low-density non-crystalline InGaZnO4 (mass density 5.24 g/cm³), O atom (bonded to 2 In and 2 Zn; 3.54 Å from the defect) at interstitial H (charge -1; as a hydroxyl; nearest metals Zn at 2.4 Å, In at 2.7 Å, Zn at 2.8 Å, In at 2.9 Å and In at 2.9 Å)
functional: HSE06 on r²SCAN geometries
remark: such values missed their lab check; a learned potential made the glass; it may ionize in a larger cell; metals trap two of the electrons, and in HSE06 such forms are almost never as stable as charge +1; the sign means little, as η is near 1
nuclear quadrupole coupling constant C_Q of ¹⁷O: 1.84 MHz